CrMoC₂ (space group R3̄m) by SevenNet-l3i5 (machine-learned potential) -> ΔEf 0.16 eV atom⁻¹
ZnIn2SnO6 (space group P-6m2), at 1.5 GPa by r2SCAN+D3(BJ)-ATM -> computed bandgap 0.00 eV
KLiNb₂Se₄ (space group P3̄m1), +1% [112̄0] uniaxial strain by DFT-PBE -> computed min. direct gap 1.298 eV
wurtzite GaAs by DFT-r2SCAN -> computed min. direct gap 0.937 eV [experiment: GaAs (sphalerite, F-43m): band gap = 1.43 eV (at Γ)]
Al3GaP4 (space group P-43m) by GW (G0W0@PBEsol) -> computed bandgap 2.19 eV
AlSn (space group Pm-3m) by PBE+D3(BJ) -> ΔEf 0.16 eV atom⁻¹
TaNbO5 (space group Pm), -1.5% uniaxial strain along [100] by DFT-PBE (remark: doubtful) -> hole conductivity effective mass (directional harmonic mean) 2.208 m_0
ZnSiN₂ (space group R3m), under biaxial strain of +2.4% in the (0001) plane by GW (G0W0@PBE) -> computed min. direct gap 1.664 eV